Computed values

Crystal, System, Theory, Remark, Result
H interstitial near the interface of SiO2 and Si0.75Ge0.25(001) strained to Si, "amorphous SiO2 layer, 5.4 Å away from interface 1, bonded to 1 oxygen when the charge is +1 and to 1 silicon when it is -1", DFT (r2SCAN), one site in one model; a metastable level in HSE06; the same calculation in HSE06 missed its lab check, "E(+1/0) − E_V, with E_V of Si0.75Ge0.25 0.49 eV"
H interstitial near the interface between HfO2/SiO2 and Si0.75Ge0.25(001) strained to Si, "0.4 Å inside Si0.75Ge0.25 from interface 4, where its bottom (001) surface meets SiO2, bonds to 2 Si in charge state +1 and to 1 Si in charge state -1", HISS, one site in one model; a metastable level in HSE06; the same calculation in HSE06 missed its lab check, "E(+1/0) − E_V, with E_V of Si0.75Ge0.25 0.88 eV"
Si vacancy near the pseudomorphic Si0.75Ge0.25/Si(001) interface, "Si0.75Ge0.25 side of interface 1, depth 3.4 Å, 4 Si first neighbours", hybrid DFT (HSE06), one site in one model; one charge is only metastable; this method missed its lab check, "E(+2/+1) − E_V, with E_V of Si0.75Ge0.25 -0.25 eV; conduction band minimum of Si0.75Ge0.25 minus the (+2/+1) charge transition level 1.16 eV; +2/+1 CTL with respect to the VBM of Si 0.01 eV; separation of the Si conduction-band bottom from the +2/+1 charge-state transition level, E_CBM − ε 1.11 eV"